DFT results

- Hf1 N4 Ta1 Zr2 (P4mm), with the lattice vectors of HfZr2VN4: DFT (PBE) average DOS within approximately ±0.2 eV of the Fermi level 0.335 states/eV per atom
- Fe2 In1 Rh3 (P-3m1), +1% (11-20) biaxial strain, out-of-plane dimension fixed: DFT (PBEsol) average DOS within approximately ±0.2 eV of the Fermi level 1.046 states/eV per atom, DOS spin polarization near EF -79.58 %, highest spin moment of any atom 3.165 μ_B, mean biaxial stress (tension positive) 4.198 GPa
- Ge3SiC2 (P3m1), at 0.5 GPa: SCAN average DOS within approximately ±0.2 eV of the Fermi level 0.267 states/eV per atom
- Ag1 La1 Ni1 (P-6m2): r2SCAN meta-GGA average DOS within approximately ±0.2 eV of the Fermi level 0.663 states/eV per atom, mean carrier speed at the Fermi energy 3.748 10⁵ m/s
- Ni1 Sb2 Tl1 (P-4m2), with the lattice vectors of TlAlSb2: vdW-DF-cx average DOS within approximately ±0.2 eV of the Fermi level 0.592 states/eV per atom, mean carrier speed at the Fermi energy 3.949 10⁵ m/s, Hill-averaged shear modulus GH 6.55 GPa, E_Hill 17.37 GPa, C11 49.40 GPa, C12 9.88 GPa
- TaN (P63/mmc), -0.5% biaxial strain in the (11-20) plane: DFT (PBE) average DOS within approximately ±0.2 eV of the Fermi level 0.169 states/eV per atom, mean carrier speed at the Fermi energy 4.198 10⁵ m/s, E_strain 1.188 meV atom⁻¹, mean biaxial stress (tension positive) -3.400 GPa
- Ni3 Pd1 (Pmmm): TPSS average DOS within approximately ±0.2 eV of the Fermi level 1.476 states/eV per atom, mean carrier speed at the Fermi energy 2.391 10⁵ m/s, DOS spin polarization near EF -78.26 %, highest spin moment of any atom 0.717 μ_B
- collapsed tetragonal CaFe2As2, (110)-plane biaxial strain: -1.6%: TPSS average DOS within approximately ±0.2 eV of the Fermi level 0.487 states/eV per atom, E_strain 5.431 meV atom⁻¹, mean biaxial stress (tension positive) -3.410 GPa
- S1 Se1 Ti1 (P-3m1), ε = +2% along [1-100], all other strain components zero: GFN1-xTB (tight binding) (remark: doubtful: it relaxed to a cell whose proportions differ from the given one's by over 8%) average DOS within approximately ±0.2 eV of the Fermi level 0.630 states/eV per atom, E_strain 2.587 meV atom⁻¹, uniaxial tensile stress (negative in compression) 1.882 GPa
- Ag2 Cu1 Sn1 (Pmm2), pressurized to 10 GPa: DFT (PBE) average DOS within approximately ±0.2 eV of the Fermi level 0.248 states/eV per atom
- Cr4MoN5 (P-6m2): DFT (PBEsol) average DOS within approximately ±0.2 eV of the Fermi level 0.682 states/eV per atom
- Al2 Fe1 Ru1 (P4/mmm), pressurized to 4 GPa: optB86b-vdW average DOS within approximately ±0.2 eV of the Fermi level 0.940 states/eV per atom, mean carrier speed at the Fermi energy 3.524 10⁵ m/s, DOS spin polarization near EF -44.61 %